Relaxed structures from a DFT study of the gas-phase ligand exchange Pt(CH3)2(cod) + GeH4 → PtH(CH3)(cod) + GeH3CH3; cod: 1,5-cyclooctadiene

They can include metastable forms and fragments. Learned potentials proposed many of the starting structures.

An intermediate (10 C, 1 Ge, 22 H and 1 Pt atoms, singlet), relaxed in ωB97X-D3(BJ):
34
pbc="F F F"
Pt -0.017 0.708 -0.657
C 0.259 0.486 -2.71
H 1.116 -0.17 -2.928
H 0.439 1.452 -3.201
H -0.643 0.036 -3.149
C -2.074 1.024 -1.243
H -2.454 0.15 -1.794
H -2.758 1.226 -0.406
H -2.116 1.885 -1.925
C 0.689 -1.403 -0.169
H 1.382 -1.653 -0.975
C -0.668 -1.437 -0.467
H -0.949 -1.722 -1.485
C -1.783 -1.517 0.556
H -1.879 -2.558 0.915
H -2.723 -1.286 0.036
C -1.622 -0.558 1.75
H -1.09 -1.055 2.575
H -2.62 -0.317 2.146
C -0.904 0.749 1.431
H -1.513 1.655 1.438
C 0.467 0.915 1.57
H 0.84 1.935 1.694
C 1.428 -0.181 1.985
H 1.348 -0.33 3.077
H 2.45 0.184 1.807
C 1.235 -1.52 1.25
H 0.569 -2.183 1.824
H 2.204 -2.038 1.204
Ge 2.391 1.222 -0.782
H 2.737 1.95 -2.099
H 2.924 2.132 0.355
H 0.033 2.254 -0.868
H 3.301 -0.036 -0.755
